{"formula": "Y5Sc3As8", "sg": "R-3m", "case": "neutral Sc-on-Y antisite (Sc_{Y}) (site 2 of 3), supercell of 32 atoms", "xc": "MN12-SX", "calculated E_gap (HOMO-LUMO) [eV]": 0.192}
{"formula": "Y2Cu3Zn4Al", "sg": "P-4m2", "case": "Ga substituting for Al, 1 in 4", "xc": "SOGGA11", "remark": "doubtful: it includes the strain energy of another functional's geometry", "energy of substitution [eV]": 0.03}
{"formula": "TaWSSe3", "sg": "P-3m1", "case": "P atom occupying a Se lattice site (P_{Se}) (site 2 of 3), 1 of 18 replaced", "xc": "MS-PBEl", "remark": "doubtful: it includes the strain energy of another functional's geometry", "energy of substitution [eV]": 1.35}
{"formula": "Ir2Cu3(10-11) surface", "sg": "R-3m", "case": "4.6 Å thick layer", "xc": "MACE-MPA-0 (machine-learned potential)", "E_surf [J m⁻²]": 1.98}
{"formula": "Sr2Pt4Si3", "sg": "C2", "case": "neutral Pt-on-Si antisite (Pt_{Si}) (5-fold site), supercell of 36 atoms", "xc": "DFT (PBEsol)", "density of states within about 0.4 eV of the Fermi energy [states/eV per atom]": 0.475}
{"formula": "LaCuO3", "sg": "R-3c", "case": "Re atom occupying a Cu lattice site (Re_{Cu}), 1 of 8 replaced", "xc": "rMS-RPBEl", "remark": "doubtful: it includes the strain energy of another functional's geometry", "energy of substitution [eV]": -4.41}
{"formula": "MgZnSe2", "sg": "Cm", "xc": "r2SCAN meta-GGA", "lattice parameter a [Å]": 21.45, "lattice parameter b [Å]": 4.099, "lattice parameter c [Å]": 6.684}
{"formula": "SnS2", "sg": "R-3m", "case": "sheet, 1 layer", "xc": "PBEsol+D3(BJ)", "electron effective mass m* [m0]": 0.36}
{"formula": "IrF4(100) surface", "sg": "Fdd2", "case": "9.4 Å thick layer", "xc": "r2SCAN meta-GGA", "ionization potential [eV]": 7.36}
{"formula": "VNb2TaO8", "sg": "Imm2", "xc": "HSE06 hybrid DFT", "remark": "not the ground state", "magnetic moment per atom [Bohr magnetons per atom]": 0.33}
{"formula": "K2PbSnAs2", "sg": "P3m1", "xc": "HISS+SOC", "calculated min. direct gap [eV]": 0.772}
{"formula": "weissbergite (TlSbS2)", "case": "P atom occupying a S lattice site (P_{S}) (site 4 of 4), 1 of 16 replaced", "xc": "DFT (PBEsol)", "energy of substitution [eV]": 1.74}